r²SCAN predicts that tetragonal PdRh$_{4}$Mg$_{5}$ in P4/mmm has a Rh 4d orbital occupancy per atom of 8.9, a barycentre of the filled part of the Rh 4d band referenced to the Fermi energy of -1.74 eV, a Pd 4d orbital occupancy per atom of 9.7 and a barycentre of the filled part of the Pd 4d band referenced to the Fermi energy of -3.04 eV.
r²SCAN gives rhombohedral PtBi$_{2}$CaO$_{6}$ in R3 an O 2p orbital occupancy per atom of 5.0 and a DOS-weighted average of E − E$_{VBM}$ over occupied O 2p states of -3.37 eV.